Calculated properties

Ti4RhBi2 [C2/c], neutral Ti vacancy, 28-atom cell
functional: r2SCAN meta-GGA
remark: doubtful: the average over energy may be far from the value at the Fermi level itself, and can even change the other way
DOS within ~0.4 eV of EF: 0.946 states/eV per atom